Calculations on interstitial Fe in diamond cubic Si in Fd-3m (charge +1, spin 3/2, about C3v symmetry, nucleus: Si with 4 Si at 2.35 to 2.36 Å, 4.56 Å from the atom with the most spin, mean of 3 alike) with r²SCAN on HSE06 geometries (remark: the isotropic part lacks core polarization) yield a ²⁹Si isotropic hyperfine coupling constant of -3.44 MHz and a b(²⁹Si) (A∥ = a + 2b) of -0.45 MHz.